{"formula": "Nb (niobium)", "xc": "LAK", "remark": "not checked against measurements", "AFS (sum of spin-up and spin-down) [Å⁻²]": 76.1, "vF (Fermi-surface average) [×10⁵ m/s]": 6.91, "density of states at the Fermi level [states/(eV atom)]": 1.37}
{"formula": "HF2⁻-mediated Si–N bond breaking in the Si(NH2)3-NHSiF3 cluster model of silicon nitride in water", "case": "3 additional explicit water molecules, 1 M etchant, associative mechanism", "xc": "PBE0-D3(BJ)/SMD//B3LYP-D4", "remark": "this method missed its lab check; in ωB97M-V/SMD it lies below a neighboring minimum, so is no barrier from that side", "relative Gibbs energy of TS3 (Si-N scission and H transfer, 25 °C, separated reactants = 0) [kJ mol⁻¹]": 39.4}
{"formula": "the gas-phase ligand exchange NbCl5 + AlH(CH3)2 → NbHCl4 + Al(CH3)2Cl", "xc": "transition-state theory with Eckart tunneling on r2SCAN-D4//ωB97X-D3(BJ)", "remark": "not checked against measurements; in ωB97M-V at 300 °C it's limited by collisions, so only an upper bound; overstated, as the saddle lies below the reactants", "log10 of the high-pressure-limit rate constant (cm³ molecule⁻¹ s⁻¹) at 100 °C": -9.5, "log10 of the high-pressure-limit rate constant (cm³ molecule⁻¹ s⁻¹) at 200 °C": -9.4, "log10 of the high-pressure-limit rate constant (cm³ molecule⁻¹ s⁻¹) at 300 °C": -9.4, "log10 of the high-pressure-limit rate constant (cm³ molecule⁻¹ s⁻¹) at 400 °C": -9.4}
{"formula": "single gas-phase pair of neutral Ar and Nb atoms", "case": "zero of energy at infinitely separated atoms, lowest electronic state obtained", "xc": "scalar-relativistic Hartree-Fock", "remark": "not checked against measurements", "energy relative to the separated atoms at R = 1.2 Å [eV]": 61.86, "energy relative to the separated atoms at R = 1.3 Å [eV]": 43.47, "energy relative to the separated atoms at R = 1.4 Å [eV]": 30.84, "energy relative to the separated atoms at R = 1.5 Å [eV]": 21.84, "energy relative to the separated atoms at R = 1.6 Å [eV]": 15.38, "energy relative to the separated atoms at R = 1.8 Å [eV]": 7.447}
{"formula": "amorphous In-Ga-Zn oxide (In:Ga:Zn = 3:1:2)", "case": "O atom (bonded to 3 In and 1 Ga; 3.26 Å from the defect) at an O vacancy holding one H (charge +1; as H on metal; the missing O was bonded to 2 In, 1 Ga and 1 Zn; nearest metals In at 2.0 Å, In at 2.2 Å, Ga at 2.3 Å, Zn at 2.9 Å and Ga at 3.3 Å)", "xc": "r2SCAN", "remark": "such values missed their lab check; a learned potential made the glass; the sign means little, as η is near 1", "¹⁷O quadrupolar coupling constant C_Q [MHz]": 3.48, "electric field gradient asymmetry parameter": 0.98}
{"formula": "the aqueous equilibrium [GeF3(OH)3]²⁻ + HF ⇌ [GeF4(OH)2]²⁻ + H2O", "xc": "ωB97M-V/SMD//B3LYP-D4 with 12 explicit outer waters", "remark": "not checked against measurements, and ωB97M-V/SMD's mean absolute error on binding constants is 1.8 log units", "log_10 K (25 °C)": 5.9, "standard free energy of reaction (ΔG°_r, 25 °C) [kJ mol⁻¹]": -33.9}
{"formula": "a-SiO2 (4.1 Si-CH3/nm²)", "case": "surface Si atom (bonded to 2 O and C, and to O of the adsorbate; 1.8 Å below the adsorbate-free surface's top heavy atom) beside reacted benzaldehyde (turned into C8H9O (with CH3 from the slab, on Si)), 0.69 nm⁻² coverage", "xc": "r2SCAN on r2SCAN+rVV10 geometries", "remark": "one small patch, and a learned potential made the glass; other products may be lower", "Q_Bader of Si (ground state) [e]": 3.12, "Bader charge of Si with the core hole (hole charge included) [e]": 3.03}
{"formula": "reaction Si3H8* → SiH3SiH2* + SiH3* on Si-terminated C54-TiSi2(111) precovered with 8.8 Si per nm²", "case": "surface cell area 1.36 nm²", "xc": "rev-vdW-DF2", "remark": "this method missed its lab check on clean surfaces' barriers", "forward activation barrier from the adsorbed reactant [eV]": 0.88, "Ea,rev (from separately adsorbed products) [eV]": 1.76, "saddle-point energy with respect to the gaseous reactant [eV]": 0.37}
{"formula": "the aqueous cleavage of the Ge-Ge bond of Ge(SiH3)2(OH)-GeH3 (a cluster model of SiGe) by water", "case": "3 further explicit waters, in pure water, associative path", "xc": "ωB97M-V/SMD//B3LYP-D4", "remark": "this method missed its lab check; ωB97M-V's barriers for Ge and SiGe are far above those from measured etch rates", "Gibbs energy of activation at 25 °C taken as the largest increase from the reactants or any preceding minimum [kJ mol⁻¹]": 145.2, "log10 of the Eyring rate constant per bond (s⁻¹) in pure water at 25 °C": -12.7}
{"formula": "bare (111) face of copper", "case": "reaction benzaldehyde → C7H5O* + H* (by C-H scission), 0.88 nm² supercell", "xc": "r2SCAN+rVV10", "dTS(C–H) of the bond cleaved in the reaction [Å]": 1.62, "lower bound on the imaginary frequency of the transition state [cm-1]": 835, "ZPE correction to the transition-state energy, relative to the separated reactants [eV]": -0.20}
{"formula": "amorphous HfO2 with 6.7 OH per 100 Å² of surface", "case": "tetrakis(dimethylamido)hafnium adsorbed on a full inhibitor layer of trimethoxy(propyl)silane (bound by Si(nPr)(OMe)3 + H* → SiC5H13O2* + CH4O; 2.5 per nm²), A = 1.19 nm², P = 10 Pa", "xc": "transition-state theory on ωB97M-V//r2SCAN+rVV10", "remark": "not checked against measurements; one patch of a glass that a learned potential made; with estimated vibrations", "log10 of the equilibrium fractional coverage of the molecular (non-dissociated) precursor state at 250 °C, ignoring its reactions": -8.6}
{"formula": "non-crystalline In-Ga oxide of metal composition In:Ga = 1:2", "case": "O atom (bonded to 1 In and 2 Ga; 3.06 Å from the defect) at an O vacancy holding two H (charge +2; as one H on metal and a hydroxyl; the missing O was bonded to 4 Ga; nearest metals Ga at 1.8 Å, Ga at 2.0 Å, Ga at 2.2 Å, Ga at 2.2 Å and Ga at 3.3 Å)", "xc": "r2SCAN", "remark": "not checked against measurements; a learned potential made the glass; without the cell's charged background, about 0.2 eV higher per unit of positive charge; with the core hole its sign may differ", "initial-state O 1s core-level binding energy shift relative to the O average in the defect-free film [eV]": -0.08, "O 1s binding energy shift in the initial-state approximation, relative to the same atom without the defect [eV]": 0.13}
{"formula": "reaction CH3C(CH2)CH2* → tmm* + H* on Si-terminated tetragonal MoSi2(112)", "case": "tmm: trimethylenemethane", "xc": "harmonic transition-state theory on r2SCAN+rVV10//rev-vdW-DF2", "remark": "the same calculation in rev-vdW-DF2 missed its lab check on barriers", "log10 of the forward rate constant in s⁻¹ at 200 °C": 4.0, "log10 of the forward rate constant in s⁻¹ at 300 °C": 5.6, "log10 of the forward rate constant in s⁻¹ at 400 °C": 6.7, "log10 of the reverse rate coefficient in s⁻¹ per surface site at 300 °C, for unit coverages of the reacting species": 2.2}
{"formula": "a-InGaZnO4 functionalized with OH at 6.9 groups/nm²", "case": "Cl atom (bonded to Zn; accepting 2 H bonds from O) of intact adsorbed ZnCl2, 0.86 nm⁻² coverage", "xc": "PBEsol ΔSCF on r2SCAN+rVV10 geometries", "remark": "not checked against measurements; one small patch, and a learned potential made the glass; the surface is metastable, as it has a lower form; a bond of the surface opens", "Cl 2p3/2 core-electron binding energy shift (ΔCEBE) relative to Cl bound to Zn in an isolated ZnCl2 molecule [eV]": -2.49}
{"formula": "bixbyite indium(III) oxide", "sg": "Ia-3, No. 206", "case": "(N(O)–N(O)) defect complex, charge +3, spin 1/2, about C1 symmetry, nucleus: N with 1 N at 1.18 Å and 2 In at 2.40 to 2.45 Å, part of the defect and with the most spin", "xc": "HSE06", "¹⁴N A-tensor eigenvalue of smallest magnitude [MHz]": -15.8, "¹⁴N A-tensor eigenvalue of intermediate magnitude [MHz]": -16.4, "largest-magnitude principal value of the ¹⁴N hyperfine tensor [MHz]": 56.4, "core contribution to A_iso(¹⁴N) [MHz]": -23.4}
{"formula": "regular Al-Sn bond near the interface of amorphous Al2O3 on SnO(001)", "case": "0.7 Å into the SnO from interface 1, total charge 0, reaction: Al-Sn + H2 → Al-H + H-Sn", "xc": "r2SCAN+rVV10", "remark": "one path at one site in one model; not checked against measurements", "apparent reaction barrier measured from the isolated neutral site and gaseous H2 [eV]": 2.66, "formation energy of the final state from the neutral site and gas-phase H2 [eV]": 2.44}
{"formula": "outward N diffusion at W(110)", "case": "N coverage 5.3 atoms/nm² (3 per cell), most weakly bound atom moving from its most stable subsurface site (depth ≤ 2.15 Å) to its most stable surface site, the rest staying adsorbed", "xc": "r2SCAN+rVV10 on rescaled rev-vdW-DF2 geometries", "remark": "not checked against measurements", "overall ΔE‡ (no ZPE correction) [eV]": 0.93}
{"formula": "amorphous In-Ga-Zn oxide (In:Ga:Zn = 2:1:1)", "case": "In atom (bonded to 6 O; 3.25 Å from the defect) at interstitial H (charge -1; as H on metal; nearest metals In at 1.8 Å, Zn at 2.0 Å, In at 2.8 Å, In at 2.9 Å and Ga at 2.9 Å)", "xc": "HSE06 on r2SCAN geometries", "remark": "such values missed their lab check, which had only other elements; a learned potential made the glass; usually not the lowest form at this charge", "¹¹⁵In NQCC (C_Q) [MHz]": 109}
{"formula": "gaseous NiO⁺", "case": "quartet, cation of: nickel monoxide", "xc": "PBE0-D3(BJ)//ωB97X-D3(BJ)", "remark": "the doublet is spin-contaminated, so the true gap may differ much", "doublet-state electronic energy with respect to the quartet state [eV]": 0.41}
{"formula": "W2C (ditungsten carbide)", "sg": "P-31m, No. 162", "case": "point defect Co(W), chemical potentials bounded by the elemental phases or spontaneous vacancy formation, competing compounds not considered", "xc": "r2SCAN", "remark": "not checked against measurements", "Co impurity formation energy in the W-rich limit, referenced to bulk Co [eV]": 0.75, "Co impurity formation energy in the C-rich limit, referenced to bulk Co [eV]": 0.71}
{"formula": "AlN (aluminum nitride)", "case": "Ga diffusing interstitially, path: the lowest for long-range travel within one plane, charge +3", "xc": "HSE06", "remark": "not checked against measurements", "migration energy [eV]": 1.53}
{"formula": "Ir", "sg": "Fm-3m", "case": "free-standing 0.68 nm thick (110) film, 5 atomic layers, with 9.5 O atoms/nm² adsorbed in an ordered layer on the top face, 300 K, current along [1-10]", "xc": "PBEsol + non-self-consistent spin-orbit coupling on rescaled r2SCAN geometries", "remark": "not checked against measurements; for the clean film: functionals differ widely on its moments", "fraction of the adsorbate-free film's ballistic conductance along the same lattice direction": 0.852}
{"formula": "gaseous TeCl4", "case": "name: tellurium tetrachloride", "xc": "ωB97X-D3(BJ)", "shortest Te–Cl bond length (central atom to ligand) [Å]": 2.278, "center-to-ligand d_max(Te–Cl) [Å]": 2.412, "smallest chlorine–tellurium–chlorine angle [deg]": 88, "largest angle subtended at Te by two Cl atoms [deg]": 175}
{"formula": "AbA BcB AbA BcB polytype of 4-layer MoSe2", "case": "atomic planes listed from the bottom, A/B/C for anions and a/b/c for cations", "xc": "optB86b-vdW", "remark": "not checked against measurements", "VBM relative to the vacuum level above [eV]": -5.227, "conduction band edge Ec relative to the vacuum level on the upper side [eV]": -4.255}
{"formula": "NiGe", "sg": "Pnma", "case": "slip by [010] on (001), between atomic planes 1.00 Å apart, axes b < a < c", "xc": "RPBE on r2SCAN geometries", "remark": "not checked against measurements", "γus (normal relaxation only) [mJ/m²]": 1293}
{"formula": "regular network O atom close to the interface of amorphous HfO2 on amorphous InGaZnO4", "case": "5.7 Å into the amorphous HfO2 from interface 1, total charge +1, reaction: O-H → H on another O, sought towards the channel's middle", "xc": "HISS", "remark": "one path at one site in one model; an end point may not be fully relaxed; not checked against measurements", "forward energy barrier [eV]": 0.68}
{"formula": "wz-Zn0.67Mg0.33O with 4.17% of the O sites vacant and no compensating defects", "case": "zero stress, one Zn32Mg16O46 special quasirandom structure (SQS)", "xc": "r2SCAN", "remark": "not checked against measurements", "squared thickness-mode coupling factor k_t² [%]": 11.3}
{"formula": "WCl6 adsorbed on a bare anatase TiO2(101) slab", "case": "coverage 0.86 per nm², reacted: split into WCl5 (on O and Ti) and Cl (on Ti), 1 W-Cl bond opened", "xc": "ωB97M-V//r2SCAN+rVV10", "remark": "not checked against measurements; other products may be lower", "reactive adsorption energy E_ads vs. gas-phase adsorbate (more negative = stronger binding) [eV]": -2.03}
{"formula": "HF adsorbed on Ru(0001) precovered with 3.9 CO per nm²", "case": "1.02 nm² cell", "xc": "RPBE//rev-vdW-DF2", "remark": "the same calculation in rev-vdW-DF2 missed its lab check on clean surfaces", "surface binding energy of the adsorbate, Eb (negative if bound) [eV]": 0.13}
{"formula": "gas-phase dissociative electron attachment e⁻ + SH(NEtMe) → SH⁻ + NEtMe", "xc": "B2GP-PLYP-D3(BJ)//ωB97X-D3(BJ)", "remark": "not checked against measurements", "thermodynamic energy threshold E_thr at 0 K [eV]": 0.25}
{"formula": "gas-phase dissociative ionization e⁻ + Ti(NMe2) → Ti⁺ + NMe2 + 2 e⁻", "xc": "CCSD(T)//ωB97X-D3(BJ)", "remark": "not checked against measurements; a ground state's spin is unsure", "thermodynamic energy threshold E_thr at 0 K [eV]": 9.90}
{"formula": "gas-phase dissociative ionization e⁻ + C6H5F → Ph + F⁺ + 2 e⁻", "case": "parent molecule: fluorobenzene", "xc": "ωB97M-V//ωB97X-D3(BJ)", "thermodynamic energy threshold E_thr at 0 K [eV]": 22.95}